First-principles data

We ran PBE on cubic cesium bismuthide [Fm-3m] (at 2 GPa) and found that its calculated energy band gap is 0.76 eV. As measured, Cs3Bi (β, Fm-3m) at ambient pressure has a band gap of 0.55 eV.
We ran HSE06@PBE on hexagonal hafnium carbide [P6_3mc] (P63mc (form 2) before relaxation) and found that its calculated energy band gap is 1.33 eV.
When hexagonal W2MoC3 [P-6m2] (+2% strain along the [11-20] axis, no transverse cell relaxation) is calculated with r2SCAN, the calculated energy band gap is 0.00 eV.
We ran revPBE on tetragonal SnGe2Te3 [I4/mmm] and found that its calculated energy band gap is 0.00 eV.